Simulation summary

- bare W(110) vs. a-SiO₂ (4.1 OH/nm²), initial uptake of (2,4-dimethylpentadienyl)(ethylcyclopentadienyl)ruthenium with no inhibitor, precursor partial pressure 10 Pa: transition-state theory on optB88-vdW//r2SCAN+rVV10 (no better than guessing on published processes) (remark: r2SCAN+rVV10 missed its lab check on sticking probabilities; first steps on ideal surfaces, not a film's selectivity; one patch of a glass that a learned potential made; the slab has a lower form; this approach missed its lab check on selectivity; uptake on SiO2 is rough; uptake on W(110) may be too high) lg of the substrate-to-substrate uptake rate ratio, W(110) divided by SiO₂, T = 250 °C 4.3, lg of the substrate-to-substrate uptake rate ratio, W(110) divided by SiO₂, T = 350 °C 3.4